With MS2, we obtain for MgSrSe₂ (R3m) a ΔE_f of -1.66 eV/atom.
With N12, we obtain for Rb₃BrI₂ (P-3m1) a ΔE_f of -1.52 eV/atom.
With DFT (PBEsol), we obtain for AlCu₂Au (Pmmm) a ΔE_f of -0.19 eV/atom.
With DFT-LDA, we obtain for AgYS₂ (P2/m) a ΔE_f of -1.48 eV/atom.
With rSCAN, we obtain for ZnRuMg (Imma) (remark: doubtful: it includes the strain energy of another functional's geometry) a ΔE_f of -0.13 eV/atom.
With optB88-vdW, we obtain for KC2S2 (I4/mmm) a ΔE_f of -0.32 eV/atom.
Calculations on Au3BiTe4 (C2/m) with DFT-LDA (remark: doubtful: it includes the strain energy of another functional's geometry) yield a ΔE_f of -0.05 eV/atom.
Calculations on Ni₂RhSc (P4/mmm) with DFT-LDA (remark: doubtful) yield a ΔE_f of -0.49 eV/atom.
With r2SCAN-L, we obtain for Y4AgAl3 (I4/mmm) a ΔE_f of -0.41 eV/atom.
With SG4, we obtain for Zn₂La₃Ge (P4/mmm) a ΔE_f of -0.43 eV/atom.
Calculations on Nb4C3N (P4/mmm) with hybrid DFT (HSE06) (remark: doubtful: it includes the strain energy of another functional's geometry) yield a ΔE_f of -0.78 eV/atom.
With MS2, we obtain for SnSrF₆ (P312) (remark: doubtful: it includes the strain energy of another functional's geometry) a ΔE_f of -3.01 eV/atom.